First-principles data

Within BLYP, Y3AgPd2Si2Ge in Amm2, no. 38 (ε = +3% along [100], all other strain components zero) is found to have a density of states within about 0.2 eV of the Fermi energy of 0.591 states/eV per atom.